Computed values

We ran r²SCAN+rVV10 on La3NSe3 in C2/m and found that its VB1–VB2 splitting is 0.54 eV.
We ran r²SCAN+U on Ag7NiF12 in R-3 and found that its intraband plasma frequency is 0.76 eV, its r.m.s. Fermi speed is 1.19 ×10⁵ m/s, its ρλ is 108 ×10⁻¹⁶ Ω m², its ħω_p,min is 0.73 eV, its Drude plasma energy (maximum over directions) is 0.78 eV and its ρλ product along the best axis is 106 ×10⁻¹⁶ Ω m².
We ran r²SCAN+rVV10 on Hg2TeSe in P-4m2 and found that its mean Bader basin volume V_Bader of Hg is 28.7 Å³, its mean Bader basin volume V_Bader of Te is 38.4 Å³ and its mean Bader basin volume V_Bader of Se is 31.5 Å³.
When Co3Rh in Pmm2 is calculated with r²SCAN, the Rh atomic magnetic moment μ(Rh) is 0.84 Bohr magnetons.